According to r2SCAN meta-GGA, the Pd_Al defect in aluminium nitride (AlN) (total spin moment of 2 μB in the -1 charge state and 1 μB in the -2 charge state) (remark: from an extrapolated curve; such barriers missed their lab check, and real ones can be far lower) has an electron capture barrier E_b (classical, CCD, initial charge state q = -1) of 0.94 eV and a classical hole trapping barrier from configuration-coordinate potential energy curves, defect charge -2 before capture of 2.09 eV.
At the HSE06 on r2SCAN geometries level, an O atom (bonded to 4 Zn; 2.72 Å from the defect) at interstitial H (charge -1; as a hydroxyl; nearest metals Zn at 2.4 Å, In at 2.4 Å, Zn at 2.4 Å, In at 2.5 Å and Zn at 2.9 Å) in In-Ga-Zn oxide (amorphous, 5:1:6 metal atomic ratio) (remark: such values missed their lab check; a learned potential made the glass; the structure isn't a minimum in HSE06; it may ionize in a larger cell; metals trap two of the electrons, and in HSE06 such forms are almost never as stable as charge +1) shows a ¹⁷O quadrupolar coupling constant C_Q of 2.32 MHz.
At the TASK level, N at an O vacancy near the interface of amorphous Al₂O₃ with ZnO(11-20) (z = 0.5 Å into ZnO, with z = 0 at interface 1) (remark: one site in one model; a metastable level in HSE06; the defect moves or rebonds away from this site; an unsure charge correction; its depth differs with its charge; the same calculation in HSE06 missed its lab check) shows an energy of the +5/+4 transition level relative to the valence-band edge of ZnO of 0.06 eV.
According to HSE06 ΔSCF on r2SCAN+rVV10 geometries, an N atom (in C16H41HfN4; bonded to H, 2 C and Hf; donating an H bond to O) of reacted Hf(NEt2)4 (turned into C16H41HfN4 (with H from the slab, on O)) on hydroxylated monoclinic ZrO₂ (-111) facet with 4.5 μ-OH groups per nm² (coverage 0.56 × 10¹⁴ cm⁻²) (remark: its lab check passed, but had no case like this; other products may be lower) has a N 1s core ionization energy (relative to the vacuum level of the surface with no adsorbate, calibrated using one experimental peak) of 404.10 eV.